Formula; System; Method; Remark; Result
the reaction Rh(CH2CHCHCH2)(Cp)* → Rh(Cp)* + CH2CHCHCH2* on Rh(111) precovered with 5.7 NH per nm²; 1.57 nm² cell; rev-vdW-DF2; "this method missed its lab check on clean surfaces' barriers; an adsorbate's ring lies on the surface, and has nearly left its metal; an adsorbed state may be short-lived; the barrier may be too high, as the path starts above the reactants' lowest state; the saddle has no imaginary mode on a rigid slab; DFT didn't follow the whole path"; forward barrier E_a,fwd, referenced to the adsorbed reactant 0.93 eV
the reaction CH2C(C)OH* → CHC(C)OH* + H* on Ir(100); -; rev-vdW-DF2; this method missed its lab check; forward barrier E_a,fwd, referenced to the adsorbed reactant 0.52 eV
the reaction Ni(CH3C(O)CHC(CH2)O)(acac)* → Ni(acac)* + CH3C(O)CHC(CH2)O* on Al-terminated NiAl(100); acac: acetylacetonate; RPBE//rev-vdW-DF2; the barrier may be far too high, as the path may not begin at the reactant's lowest pose; forward barrier E_a,fwd, referenced to the adsorbed reactant 0.53 eV
the reaction cyclo[C(CH2CH3)CH2CH2CH2CH]* → cyclo[C(CH2CH3)CH2CH2CHCH]* + H* on Al/Ru-terminated RuAl(110); -; r²SCAN+rVV10//rev-vdW-DF2; "the same calculation in rev-vdW-DF2 missed its lab check; the slab's lower magnetic state isn't used"; "forward barrier E_a,fwd, referenced to the adsorbed reactant 0.30 eV; transition-state energy referenced to the vapor-phase reactant -1.31 eV"
surface reaction SiH3CH3_ad → SiH2CH3_ad + H_ad on Si-terminated MoSi2(112) (tetragonal phase) in the presence of 6.5 coadsorbed Br per nm²; periodic surface cell of 1.24 square nanometres; r²SCAN+rVV10//rev-vdW-DF2; "the same calculation in rev-vdW-DF2 missed its lab check on clean surfaces' barriers; the surface itself rearranges; the layer has a lower arrangement that the search missed; the layer rearranges into a higher form than its reference, and a lower one may exist"; forward barrier E_a,fwd, referenced to the adsorbed reactant 1.13 eV
reaction chd* → cyclo[CH2CHCHCHCHCH]* + H* on Ru(0001) precovered with 1.3 dmbd per nm²; 1.59 nm² cell, chd: 1,3-cyclohexadiene, dmbd: 2,3-dimethylbutadiene; r²SCAN+rVV10//rev-vdW-DF2; the same calculation in rev-vdW-DF2 missed its lab check on clean surfaces' barriers; forward barrier E_a,fwd, referenced to the adsorbed reactant 0.01 eV
Al(CH3CH(CH2)CH3)2(C5H5)_ads → Al(CH3CH(CH2)CH3)2_ads + C5H5_ads on the Al-terminated Ni2Al3 (10-11) surface; -; RPBE//rev-vdW-DF2; an adsorbate's ring lies on the surface, and has nearly left its metal; forward barrier E_a,fwd, referenced to the adsorbed reactant 0.06 eV
reaction Cu(CH3C(O)CHC(CH2)O)(acac)* → Cu(acac)* + CH3C(O)CHC(CH2)O* on Al/Cu-terminated θ-CuAl2(101); acac: acetylacetonate; RPBE//rev-vdW-DF2; "the saddle has no imaginary mode on a rigid slab; further bonds break past the saddle"; forward barrier E_a,fwd, referenced to the adsorbed reactant 0.02 eV
reaction CH2C* → CH2* + C* on Al/Cu-terminated η2-CuAl(001) (axes b < c < a); -; rev-vdW-DF2; this method missed its lab check; forward barrier E_a,fwd, referenced to the adsorbed reactant 1.95 eV
surface dissociation step Hf(NH3)I4* + * → Hf(NH2)I4* + H* on Hf/N-terminated HfN(100); -; r²SCAN+rVV10//rev-vdW-DF2; "the same calculation in rev-vdW-DF2 missed its lab check; a much lower path may exist"; forward barrier E_a,fwd, referenced to the adsorbed reactant 1.81 eV
surface step CHOH* → CH* + OH* on Al-terminated ZrAl3(110) with the D0₂₃ structure; -; optB88-vdW//rev-vdW-DF2; the same calculation in rev-vdW-DF2 missed its lab check; forward barrier E_a,fwd, referenced to the adsorbed reactant 0.15 eV
the reaction HCOOH* → HCOO* + H* on Mo(321) precovered with 10.8 F per nm²; 1.11 nm² cell; optB88-vdW//rev-vdW-DF2; the same calculation in rev-vdW-DF2 missed its lab check on clean surfaces' barriers; "forward barrier E_a,fwd, referenced to the adsorbed reactant 0.76 eV; E_a,rev (from separately adsorbed products) 1.28 eV; transition-state energy relative to that on the clean surface, both referenced to the gas phase 1.11 eV"
reaction TiCpCl3* → Ti(cyclo[CCHCHCHCH])Cl3* + H* on Al-terminated γ-TiAl(110) precovered with 5.8 C2H5 per nm²; periodic surface cell of 1.37 square nanometres; r²SCAN+rVV10//rev-vdW-DF2; "the same calculation in rev-vdW-DF2 missed its lab check on clean surfaces' barriers; the surface itself rearranges; may include a further rebuilding of the surface; the slab's lower magnetic state isn't used"; "forward barrier E_a,fwd, referenced to the adsorbed reactant 2.79 eV; transition-state energy referenced to the vapor-phase reactant 2.19 eV"
dissociation of SiBrCl3* into SiBrCl2* and Cl* on the Si-terminated HfSi(210) surface (lattice parameters b < c < a); -; RPBE//rev-vdW-DF2; the reactant is unbound in this method, so this means little; forward barrier E_a,fwd, referenced to the adsorbed reactant 0.54 eV
the reaction SiH3N(CH3)2* → SiH2N(CH3)2* + H* on Ni/Si-terminated NiSi(111) precovered with 1.9 dmap per nm²; 1.54 nm² cell, dmap: 1-dimethylamino-2-propoxide; rev-vdW-DF2; "this method missed its lab check on clean surfaces' barriers; an adsorbed state may be short-lived; the layer has a lower arrangement that the search missed"; forward barrier E_a,fwd, referenced to the adsorbed reactant 0.11 eV
HF* → F* + H* on Co/Si-terminated CoSi2(110); -; rev-vdW-DF2; this method missed its lab check; "forward barrier E_a,fwd, referenced to the adsorbed reactant 0.37 eV; transition-state energy referenced to the vapor-phase reactant 0.15 eV"